Calculations on the V_Zr–Si_Zr pair in monoclinic ZrO2 (charge state -4, C1 symmetry) with PBEsol at r2SCAN's lattice yield an average distance between the defect Si atom and 2 neighboring O atoms of 1.592 angstrom.